[DFT-PBE] (010)-oriented Ta3CN2 surface (Amm2), 9.2 Å film: mean density of states in a window of roughly ±0.2 eV centred on EF = 0.478 states/eV per atom
[DFT-PBE] (110)-oriented Ni2Cu3 surface (I4/mmm), 5.3 Å film: mean density of states in a window of roughly ±0.2 eV centred on EF = 1.109 states/eV per atom, degree of spin polarisation around EF = -63.40 %, largest local magnetic moment (spin contribution) = 0.424 Bohr magnetons
[WC] ZnAl (R-3m): mean density of states in a window of roughly ±0.2 eV centred on EF = 0.311 states/eV per atom, average Fermi velocity = 14.56 10⁵ m/s
[DFT-PBE] kotulskite (palladium monotelluride) (P63/mmc), (11-20) slab, 4.2 Å film: mean density of states in a window of roughly ±0.2 eV centred on EF = 1.184 states/eV per atom
[DFT-r2SCAN] AgY (Pm-3m), (110) surface, 7.6 Å film: mean density of states in a window of roughly ±0.2 eV centred on EF = 0.875 states/eV per atom
[rev-vdW-DF2] WCrSi4 (C2/m): mean density of states in a window of roughly ±0.2 eV centred on EF = 0.121 states/eV per atom
[DFT-r2SCAN] (10-10)-oriented Pd3PtTe4 surface (P-3m1), 10.8 Å film (remark: doubtful): mean density of states in a window of roughly ±0.2 eV centred on EF = 0.461 states/eV per atom
[r2SCAN+D4] AuBi2 (Fm-3m) (remark: doubtful): mean density of states in a window of roughly ±0.2 eV centred on EF = 0.261 states/eV per atom
[DFT-PBE] Nb2C (P-3m1): mean density of states in a window of roughly ±0.2 eV centred on EF = 0.458 states/eV per atom, average Fermi velocity = 3.007 10⁵ m/s
[DFT-PBEsol] ThHg2, (11-20)-oriented film, about 7 Å thick, with Cd for the outermost Hg: mean density of states in a window of roughly ±0.2 eV centred on EF = 1.080 states/eV per atom
[rev-vdW-DF2] (010)-oriented orthorhombic tungsten diphosphide surface, 22.4 Å film: mean density of states in a window of roughly ±0.2 eV centred on EF = 0.294 states/eV per atom
[DFT-PBEsol] PdSe (palladium monoselenide) (P63/mmc), (10-10) slab, 6.6 Å film: mean density of states in a window of roughly ±0.2 eV centred on EF = 0.493 states/eV per atom
[DFT (LDA)] (001)-oriented C49-titanium disilicide surface, 3.6 Å film: mean density of states in a window of roughly ±0.2 eV centred on EF = 0.696 states/eV per atom
[DFT (LDA)] (0001)-oriented D019 Mg3Sn surface, 12.8 Å film: mean density of states in a window of roughly ±0.2 eV centred on EF = 0.405 states/eV per atom
[DFT-PBE] HfNbSe4 (P2/m), sheet, 2 layers: mean density of states in a window of roughly ±0.2 eV centred on EF = 0.429 states/eV per atom
[DFT (LDA)] SnC (tin monocarbide) (P3m1), (11-20) slab, 5.4 Å film: mean density of states in a window of roughly ±0.2 eV centred on EF = 0.454 states/eV per atom